Calculated properties

Q: What does PBEsol give for Cs2SrSn2S4 [C2/m]?
A: The ΔHf is -1.15 eV per atom.